First-principles data

According to HSE06 hybrid DFT, the Sb(Pt) defect in a sheet of PtSe4 (platinum selenide) (1 out of 4) has a calculated gap between filled and empty levels of 0.000 eV.
At the HISS level, LaW8C9 (lanthanum tungsten carbide) (space group R3m, No. 160) (distant dopant pair) (remark: doubtful: it includes the strain energy of another functional's geometry) shows an interaction energy of the pair (negative for attraction) of -1.333 eV.
According to HSE06 hybrid DFT, Be2GeSiP4 (space group I-4, No. 82) has a formation energy of -0.4 eV per atom.
According to PET-MAD-S 1.6 (machine-learned potential), the neutral v(Zn) defect in Pd8Zn2As (palladium zinc arsenide) (space group Immm, No. 71) (33-atom simulation cell, with respect to the elemental phases) has a formation energy of 2.6 eV.
At the PET-OMat-S (machine-learned potential) level, the (10-10) face of Sc-Ni-Zn compound Sc2Ni3Zn (space group P63/mmc, No. 194) (8.6 Å thick) shows a surface energy of 1.6 J/m².
At the PET-MAD-S 1.6 (machine-learned potential) level, CsThS2F (010) (space group P21/m, No. 11) (4.2 Å thick) shows a surface energy of 0.5 J/m².
According to PET-MAD-S 1.6 (machine-learned potential), Cs2I3BrF2 (space group I4mm, No. 107) has a formation energy of -1.6 eV per atom.
At the DFT (PBEsol) level, the neutral Bi(S) defect in potassium bismuth sulfide (KBiS2) (space group P-3m1, No. 164) (36-atom simulation cell, with respect to the elemental phases) shows a formation energy of 2.9 eV.
At the DFT (PBEsol) level, the Ge(Sb) defect in Al6P5Sb (space group C2, No. 5) (1 out of 4) (remark: doubtful) shows a substitution energy of 1.0 eV.
At the HSE12s level, the (101) surface of AgCu5Zn4 (space group P4/mmm) (8.6 Å film) (remark: doubtful: the k-mesh, or the interpolation on it, may be too coarse) shows a density of states within about 0.2 eV of the Fermi level of 0.226 states/eV per atom.
At the vdW-DF-cx level, the (11-20) face of BaAlSnH (barium aluminum tin hydride) (space group P3m1, No. 156) (11.4 Å thick) (remark: doubtful: it includes the strain energy of another functional's geometry) shows a surface energy of 0.9 J/m².
At the MS-B86bl level, KAg3Te2 (potassium silver telluride) (space group C2/m, No. 12) shows a calculated smallest direct gap of 0.476 eV.
According to DFT (PBEsol), the Ti-Mo compound Ti4Mo3 (space group Cm, No. 8) has a density of states within about 0.2 eV of the Fermi level of 1.177 states/eV per atom, a shear modulus (Hill average) of 54.04 GPa, a Young's modulus (Hill average) of 146.2 GPa, a Poisson's ratio (Hill average) of 0.353, a longitudinal speed of sound in a polycrystal of 5.729 km/s and a transverse speed of sound in a polycrystal of 2.731 km/s.
At the HSE06 hybrid DFT level, the (11-20) surface of AlB3N4 (space group R3m) (6.7 Å film) shows a calculated smallest direct gap of 3.503 eV.
At the SG4 level, MgIn9Ga2 (space group P4/mmm) shows a density of states within about 0.4 eV of the Fermi level of 0.445 states/eV per atom.
According to PET-MAD-S 1.6 (machine-learned potential), the (110) surface of MgPd2Sb (space group Fm-3m) (6.8 Å film) has a surface energy of 0.8 J/m².
According to r2SCAN meta-GGA, the (010) face of ZrNi5B2 (zirconium nickel boride) (space group Immm, No. 71) (15.2 Å thick) has a density of states within about 0.2 eV of the Fermi level of 0.465 states/eV per atom.
According to r2SCAN meta-GGA, the (010) face of La-Cu-Sn compound La8CuSn2 (space group P-1, No. 2) (19.3 Å thick) has a work function of 3.0 eV.
At the r2SCAN meta-GGA level, RbHgF2Br (space group P21/m, No. 11) shows a volume of 26 Å³ per atom.
According to MS-PBEl, the (10-10) face of TiRhP (titanium rhodium phosphide) (space group P-62m, No. 189) (5.4 Å thick) (remark: doubtful: the cell's symmetry or starting geometry may have kept it from a lower structure) has a work function of 3.7 eV.
According to rVV10, VSn2NbS8 (space group P2/m) has a density of states within about 0.4 eV of the Fermi level of 0.326 states/eV per atom, a spin polarisation near the Fermi level of 64.63 % and a largest spin moment on one atom of 1.496 μB.
At the r²SCAN+D4 level, Hg2Zn2STe3 (010) (space group Cm, No. 8) (6.5 Å thick) shows an electron affinity of 3.9 eV.
At the r2SCAN meta-GGA level, the N(O) defect in Zn2BiSbO6 (space group R-3, No. 148) (1 out of 18) (remark: doubtful: the moment doesn't fit the electron count, so bands are partly filled on this k-mesh) shows a net spin moment of the cell of 0.531 μB and a largest spin moment on one atom of 0.163 μB.
According to SCAN, the As(Ge) defect (site 8 of 8) in Sn3Ge8Si (space group Cm, No. 8) (1 out of 24) (remark: doubtful: it includes the strain energy of another functional's geometry) has a substitution energy of 0.3 eV.
At the r2SCAN meta-GGA level, Na2SrO2 (space group P-3m1) shows a calculated band gap of 3.4 eV.
According to DFT (PBEsol), Mo substituting for Mg (11-fold site) in Mg9Si5 (space group P63/m) (1 in 18) has a density of states within about 0.4 eV of the Fermi level of 0.303 states/eV per atom.
At the HISS level, the neutral v(Sr) defect in Sr2FeAlO6 (strontium iron aluminum oxide) (space group P4/mmm, No. 123) (40-site supercell) (remark: doubtful) shows a net spin moment of the cell of 16.44 μB.
At the r2SCAN meta-GGA level, the (11-20) face of Ba2MgAu6Si (barium magnesium gold silicide) (space group R-3m, No. 166) (10.1 Å thick) shows a work function of 3.9 eV.
At the DFT (PBEsol) level, the Ag(Zn) defect in Ir-Zn compound Ir3Zn (space group I4/mmm, No. 139) (1 out of 8) shows a substitution energy of 1.6 eV.
According to DFT-LDA, ordered HgSe0.75S0.25 (space group Pm, No. 6) (remark: doubtful: it includes the strain energy of another functional's geometry) has an energy of mixing from HgS and HgSe in the Pnma structure of 4.514 meV/atom.
At the DFT-LDA level, Pb3Sn3SeTe5 (110) (space group P2/m, No. 10) (7.7 Å thick) shows an ionization energy of 5.0 eV.
At the DFT (PBEsol) level, a neutral C vacancy in CaPt2B2C (space group I4/mmm) (30-atom cell, from the pure elements) shows a formation energy of 0.9 eV.